DFT results

Q: What does HSE06 on r2SCAN+rVV10 geometries give for a bilayer of PtSSe (S-Pt-Se from the bottom) on PtS2 in AbC AcB stacking (sites labeled bottom to top, uppercase for anions and lowercase for cations, strained to the same lattice parameter) (remark: not checked against measurements)?
A: The computed VBM–CBM gap is 1.6 eV.

Q: What does PBEsol give for polar orthorhombic (Pca21) ZrO2 with Ga on 12.5% of the cation sites and compensating vacancies on 3.12% of the O sites (clamped to the polar phase's (111) plane at +2% biaxial strain, in its own lowest orientation, one quasi-random Zr28Ga4O62 cell) (remark: not checked against measurements; the best-oriented polar phase is strongly distorted)?
A: The computed VBM–CBM gap (counting any defect levels) is 3.6 eV.

Task: estimate the HSE06 result for Hf0.5Zr0.5O2:La,Ti (P21/c monoclinic), La on 12.5% and Ti on 6.25% of cation sites, compensating vacancies on 3.12% of O sites (cell and ions relaxed to zero stress, single Hf13Zr13La4Ti2O62 SQS cell) (remark: not checked against measurements).
Answer: computed VBM–CBM gap (counting any defect levels) 4.7 eV

Q: What does HSE06 on r2SCAN+rVV10 geometries give for (Zn, Si) co-doped layered hexagonal AlN with 16.7% Zn and 16.7% Si on the cation sites, layers held flat (in-plane lattice fixed to that of wurtzite (0001) at 0% biaxial strain, one Al32Zn8Si8N48 special quasirandom structure) (remark: this method missed its lab check)?
A: The computed VBM–CBM gap (counting any defect levels) is 4.0 eV.

Q: What does HSE06 on r2SCAN+rVV10 geometries give for HfO2:Cr (Pca2₁, 12.5% cation-site substitution, 3.12% of O sites vacant for charge balance) (no applied stress, one quasirandom Hf28Cr4O62 supercell, single-domain homogeneous reversal by way of the T phase (P4_2/nmc)) (remark: the tetragonal structure is distorted)?
A: The computed VBM–CBM gap (at the transition state) is 4.2 eV.

Task: estimate the PBEsol result for Hf0.5Zr0.5O2:Ga (Pca2₁, 12.5% cation-site substitution, 3.12% of O sites vacant for charge balance) (in-plane lattice fixed to the polar phase's (001) plane at 0% biaxial strain, most stable orientation of this phase, one Hf14Zr14Ga4O62 special quasirandom structure) (remark: not checked against measurements).
Answer: computed VBM–CBM gap (counting any defect levels) 3.8 eV

Task: estimate the HSE06 on r2SCAN+rVV10 geometries result for HfO2:Gd (Pca2₁, 6.25% cation-site substitution, 1.56% of O sites vacant for charge balance) (biaxially strained (-2%) (111) film, single Hf30Gd2O63 SQS, coherent polarization reversal through the tetragonal structure) (remark: 4f levels left out).
Answer: computed VBM–CBM gap (at the transition state) 5.3 eV

Q: What does HSE06 on r2SCAN+rVV10 geometries give for wurtzite GaN with 8.33% In on the cation sublattice ((0001)-oriented film at -3% epitaxial strain, biaxial, one Ga44In4N48 special quasirandom structure, uniform switching through the hexagonal layered (h-BN-type) phase)?
A: The computed VBM–CBM gap (at the transition state) is 2.5 eV.